Computed values

At the DD-RSH-CAM level, a B(Sc) center in ordered Sc0.125Al0.875N (space group Cm) (chemically ordered alloy) shows a r_min(B–N), charge state q = +1 of 1.53 Å and a distance of the B atom from the lattice site, charge +1 of 0.45 Å.
At the DD-RSH-CAM level, a B(Al) center in ordered Ga0.125Al0.875N (space group Cm) (alloy with ordered site occupancy, 4b crystallographic site with 4 adjacent nitrogen atoms, 1.89 Å away on average) shows a r_min(B–N), charge state q = +1 of 1.52 Å and a distance of the B atom from the lattice site, charge +1 of 0.53 Å.